When a substitutional Si impurity at the Ga site complexed with a Zn monovacancy in IGZO (P2/m) (Ga and Zn ordered in rows, charge 0, spin 1/2, about C1 symmetry, nucleus: Ga with 5 O at 1.87 to 2.18 Å, 1.89 Å from the atom with the most spin) is calculated with DD-PBE0 on HSE06 geometries (remark: this charge is never the stable one; the isotropic part lacks core polarization), the A_iso(⁶⁹Ga) is -97.3 MHz and the axial hyperfine coupling constant b of ⁶⁹Ga (with A∥ = a + 2b) is -1.00 MHz.